Calculated properties

r2SCAN gives Sc3GaS6 in R3, no. 146 a bulk modulus of 87 GPa.
r2SCAN+U predicts that Li4Ni3Fe(PO4)4 in Pm, no. 6 has a bulk modulus of 108 GPa.